Computed values

Crystal, Case, Method, Remark, "EB(O 1s) (adsorbate-free surface E_vac = 0, calibrated to one experimental line) [eV]", ΔBE(O 1s) vs. the substrate peak [eV]
"hydroxylated monoclinic ZrO2(-111), with 4.5 bridging OH per nm²", "O atom (bonded to P, and to Zr of the surface) of intact adsorbed BuPO3H2, coverage 0.75 per nm²", PBEsol ΔSCF on r2SCAN+rVV10 geometries, "its lab check passed, but had no case like this; at best metastable, as a reacted form is lower", 536.02, 1.19